Q: What does MACE-MPA-0+D3(BJ) (machine-learned potential) give for Ca4ZnO5 [#79] (shear strain of +5.4% between the [001] and [110] directions)?
A: The lowest optical phonon at the zone centre (negative if imaginary) is 113.8 cm⁻¹.

Q: What does r²SCAN give for Rb2MnCl4Br2 [I4/mmm] (on the lattice of K2MnCl4Br2)?
A: The lowest optical phonon at the zone centre (negative if imaginary) is 39.72 cm⁻¹.

Task: estimate the PBEsol result for Mg2ZnO3 [I4/mmm] (-2.4% uniaxial strain along [110]).
Answer: lowest optical phonon at the zone centre (negative if imaginary) 149.3 cm⁻¹, mean lattice thermal conductivity at 300 K 20.38 W/(m K), lattice thermal conductivity across the c axis at 300 K 23.46 W/(m K) and mean lattice thermal conductivity at 300 K with a single isotope of each element 21.07 W/(m K)

Q: What does PET-OMat-S (machine-learned potential) give for TiPdGe [#216]?
A: The lowest optical phonon at the zone centre (negative if imaginary) is 202.6 cm⁻¹, the mean lattice thermal conductivity at 300 K is 23.40 W/(m K) and the mean lattice thermal conductivity at 300 K with a single isotope of each element is 25.18 W/(m K).

Task: estimate the PBEsol result for CdRh2Sn [#225].
Answer: lowest optical phonon at the zone centre (negative if imaginary) 134.0 cm⁻¹

Q: What does PET-OMat-S+D3(BJ) (machine-learned potential) give for CsRbK2Cl4 [#10]?
A: The lowest optical phonon at the zone centre (negative if imaginary) is 38.64 cm⁻¹.

Task: estimate the r²SCAN result for SrRhCoP2 [I-4m2].
Answer: lowest optical phonon at the zone centre (negative if imaginary) 103.5 cm⁻¹

Q: What does MACE-MPA-0 (machine-learned potential) give for InGa5P3Sb3 [#156] (in the unit cell of InAl5P3Sb3)?
A: The lowest optical phonon at the zone centre (negative if imaginary) is 25.81 cm⁻¹.

Q: What does MACE-MPA-0 (machine-learned potential) give for Y2RuNiZn [Imm2] (+2% biaxial strain in the (001) plane)?
A: The lowest optical phonon at the zone centre (negative if imaginary) is 88.51 cm⁻¹.

Q: What does r²SCAN give for MnRe3Ga4Si4 [I4mm]?
A: The lowest optical phonon at the zone centre (negative if imaginary) is 106.8 cm⁻¹.

Q: What does r²SCAN give for Li2MgBr4 [Cmmm] (+1.5% shear strain between [100] and [001])?
A: The lowest optical phonon at the zone centre (negative if imaginary) is 67.17 cm⁻¹.

Task: estimate the PET-MAD-S 1.6 (machine-learned potential) result for Y3Sc2In2N7 [R-3m].
Answer: lowest optical phonon at the zone centre (negative if imaginary) 62.97 cm⁻¹, mean lattice thermal conductivity at 300 K 7.547 W/(m K), lattice thermal conductivity across the c axis at 300 K 8.304 W/(m K), lattice thermal conductivity along the c axis at 300 K 6.032 W/(m K) and mean lattice thermal conductivity at 300 K with a single isotope of each element 7.550 W/(m K)

Q: What does SevenNet-0 (machine-learned potential) give for MnNi3Ga2 [#164] (biaxial ε_∥ = +0.75%, (0001) plane)?
A: The lowest optical phonon at the zone centre (negative if imaginary) is 74.96 cm⁻¹.

Q: What does PBEsol give for SrCu2O3 [#59] (-1.5% [001] uniaxial strain, lateral dimensions fixed)?
A: The lowest optical phonon at the zone centre (negative if imaginary) is 32.83 cm⁻¹.

Task: estimate the r²SCAN result for ScTlGeBr6 [#149].
Answer: lowest optical phonon at the zone centre (negative if imaginary) 17.17 cm⁻¹, mean electronic relative permittivity 4.243 and long-wavelength refractive index (mean over directions) 2.060

Task: estimate the PET-MAD-S 1.6 (machine-learned potential) result for ZnAlSiN3 [P21].
Answer: lowest optical phonon at the zone centre (negative if imaginary) 157.6 cm⁻¹

Q: What does r²SCAN give for ZnCdGa4O8 [#12] (shear strain of +3.6% between the [001] and [010] directions)?
A: The lowest optical phonon at the zone centre (negative if imaginary) is 75.70 cm⁻¹, the mean electronic relative permittivity is 4.162 and the long-wavelength refractive index (mean over directions) is 2.040.

Q: What does r2SCAN+D3(BJ) give for In2Ga2STe3 [#156] (biaxial ε_∥ = +3%, (0001) plane)?
A: The lowest optical phonon at the zone centre (negative if imaginary) is 17.65 cm⁻¹.

Q: What does r²SCAN give for scandium orthovanadate [#13] (-2.4% uniaxial deformation along [010])?
A: The lowest optical phonon at the zone centre (negative if imaginary) is 126.4 cm⁻¹, the mean electronic relative permittivity is 6.092 and the long-wavelength refractive index (mean over directions) is 2.468.

Q: What does MACE-MPA-0 (machine-learned potential) give for Ca2CrN2 [#12]?
A: The lowest optical phonon at the zone centre (negative if imaginary) is 122.2 cm⁻¹.

Q: What does r²SCAN give for Fr2Mn2BrCl5 [#38] (remark: not the ground state)?
A: The lowest optical phonon at the zone centre (negative if imaginary) is 25.95 cm⁻¹.

Task: estimate the r²SCAN result for Sc2SiTe [#166] ((10-10) in-plane biaxial strain of +2%, no out-of-plane cell relaxation).
Answer: lowest optical phonon at the zone centre (negative if imaginary) 116.7 cm⁻¹

Task: estimate the PET-OMat-S+D3(BJ) (machine-learned potential) result for NaSbTe2 [#99].
Answer: lowest optical phonon at the zone centre (negative if imaginary) -44.73 cm⁻¹

Task: estimate the r²SCAN result for CaMgIn [#129].
Answer: lowest optical phonon at the zone centre (negative if imaginary) 73.75 cm⁻¹